DFT results

## Rb2InCuCl6 in Fm-3m, -2.4% isotropic strain within the (001) plane
r²SCAN results
mass density: 3.683 g/cm3
nearest-neighbor distance averaged over all atoms: 2.657 Å
minimum first-shell distance around Cu: 2.399 Å
distance from copper to the furthest atom in its first coordination sphere: 2.678 Å
ε_⊥ (normal to the (001) plane): 3.397 %

## ordered LiBr0.5I0.5 in R3m
GGA-PBEsol results
mass density: 3.224 g/cm3
nearest-neighbor distance averaged over all atoms: 2.581 Å
lattice constant a: 4.315 Å
unit cell dimension c: 21.15 Å
average Li-site bond length (4 nearest neighbors): 2.647 Å

## Nb5Al2C3 in R-3m
GGA-PBEsol results
mass density: 6.745 g/cm3
nearest-neighbor distance averaged over all atoms: 2.309 Å
lattice constant a: 3.095 Å
unit cell dimension c: 49.38 Å
mean first-shell distance ⟨R⟩ for the Nb site: 2.184 Å

## TaNbMoSi6 in P2221, P2221 ordering, 100% unlike pairs
GGA-PBEsol results
mass density: 7.087 g/cm3
nearest-neighbor distance averaged over all atoms: 2.550 Å
lattice constant a: 4.730 Å
lattice parameter b: 6.536 Å
unit cell dimension c: 8.160 Å

## CrMoN2 in P4/mmm
GGA-PBE results
remark: doubtful
mass density: 7.582 g/cm3
nearest-neighbor distance averaged over all atoms: 2.117 Å
lattice constant a: 3.017 Å
unit cell dimension c: 4.234 Å
average Mo-site bond length (6 nearest neighbors): 2.128 Å

## Y2CdS4 thiospinel
GGA-PBE results
mass density: 3.862 g/cm3
nearest-neighbor distance averaged over all atoms: 2.633 Å
lattice constant a: 11.29 Å
average Y-site bond length (6 nearest neighbors): 2.741 Å
lab value: density = 3.94 g/cm³ (spinel, calculated from X-ray cell), a = 11.172 Å (spinel)

## Rb4ZrPtBr12 in P-3m1
GGA-PBEsol results
mass density: 4.418 g/cm3
nearest-neighbor distance averaged over all atoms: 2.771 Å
lattice constant a: 7.349 Å
unit cell dimension c: 12.76 Å
average Zr-site bond length (6 nearest neighbors): 2.612 Å

## LaInSeTe in R3m
GGA-PBEsol results
mass density: 5.841 g/cm3
nearest-neighbor distance averaged over all atoms: 3.112 Å
lattice constant a: 4.423 Å
unit cell dimension c: 23.17 Å
average Se-site bond length (3 nearest neighbors): 2.970 Å